Simulation summary

- dried amorphous SiO2, with strained, exposed Si and 1.4 free OH per nm², reaction O-H* + SiMe3(NMe2) → O-SiMe3* + HNMe2 (first ligand exchange), in-plane supercell area 1.45 nm²: rev-vdW-DF2//r2SCAN+rVV10 (remark: r2SCAN+rVV10 missed its lab check on barriers; a more strongly bound state lies off this path; one patch of a glass that a learned potential made) energy barrier measured from the adsorbed state 0.53 eV, effective energy barrier including the desorption step (largest climb from any state to any later state) 0.53 eV